Simulation summary

Experiment gives InN (P63mc) a Debye temperature of 660 K (calorimetric, fit over narrow temperature range, heat capacity Debye fit). We ran DFT-PBEsol on InN (F-43m) and found that its transverse sound velocity vt of the polycrystalline aggregate is 2.751 km s⁻¹ and its Debye temperature derived from elastic moduli is 368.1 K. We ran PET-OMat-S (machine-learned potential) on In5GaP6 (P3m1) and found that its GH is 32.72 GPa, its polycrystalline Young's modulus (Hill) is 83.03 GPa, its C11 is 105.1 GPa, its C12 is 42.04 GPa, its C13 is 29.52 GPa and its C33 is 126.3 GPa. We ran DFT-PBE on NaBiTi2O6 (P4mm) (remark: doubtful) and found that its electron band mass is 0.82 m0. When Cu3Ni (I4/mmm) (+2% [100] uniaxial strain) is calculated with DFT-r2SCAN, the mean Fermi speed is 5.971 10⁵ m/s, the total energy per atom referenced to zero strain is 1.325 meV/atom and the σ (uniaxial, tension positive) is 2.069 GPa. When TlGaSSe (P3m1) (biaxially strained by +2.25% in the (0001) plane) is calculated with PBE+D3(BJ), the cell volume per atom is 26.8 Å3/atom. We ran DFT (LDA) on HfS2 (P63/mmc) (remark: doubtful: it includes the strain energy of another functional's geometry) and found that its energy difference ΔE with respect to the octahedral 1T phase is 212.7 meV/atom. We ran DFT-PBE on PbFCl-type BaHCl and found that its static dielectric constant ε0 is 9.7. We ran PW91 on Fe2Cu2InAl (P-6m2) (at 5 GPa) and found that its net magnetization is 0.72 μB/atom. We ran DFT-r2SCAN on SnSi3Ge4 (Cc) and found that its ΔEf is 0.07 eV atom⁻¹. When InAlO3 (R3c) (biaxially strained by +4.5% in the (11-20) plane) is calculated with DFT-PBEsol, the lattice strain perpendicular to the (11-20) planes is -3.026 %. When WC-type VC (biaxially strained by +1% in the (0001) plane) is calculated with DFT-PBE, the average DOS within approximately ±0.2 eV of the Fermi level is 0.766 states/eV per atom, the mean Fermi speed is 2.663 10⁵ m/s, the spin polarization ratio near the Fermi energy is -7.07 % and the highest spin magnetic moment among all atomic sites is 0.481 Bohr magnetons. When ScInSi2O7 (C2) (biaxially strained by -2% in the (001) plane) is calculated with DFT-PBEsol, the calculated VBM–CBM gap is 3.73 eV.